DFT results

Calculations on a surface Al atom (bonded to 6 Al, and to Cl of the adsorbate; 0.3 Å above the adsorbate-free surface's top heavy atom) beside the adsorbed product of the step MoO2Cl2 → MoO2Cl* + Cl* on clean Al(111) surface (surface concentration Γ = 0.91 nm⁻²) with r2SCAN ΔSCF on r2SCAN+rVV10 geometries (remark: its lab check passed, but had no case like this; not fully relaxed in its magnetic state; the product may have lower forms) yield a core-level Al 2p3/2 binding energy (from the Fermi level, calibrated to one measured line) of 73.07 eV, a core-level Al 2p3/2 binding-energy shift (relative to the substrate's own line) of 0.42 eV, an initial-state part of the Al 2p3/2 shift (relative to the substrate's own line) of 0.36 eV and a final-state (screening) part of the Al 2p3/2 shift (relative to the substrate's own line) of 0.06 eV.